Computed values

formula  space group  system  method  remark  net unpaired spin on all arsenic atoms combined [electrons]  net unpaired spin on all gallium atoms combined [electrons]  net unpaired spin on all tungsten atoms combined [electrons]
zinc blende GaAs  F-43m  substitutional W on the Ga site, charge: 0 e, spin state: S = 1/2, approximate point group: -42m (D_2d)  DD-PBE0 on HSE06 geometries  the ground state is unsure  0.08  0.15  0.77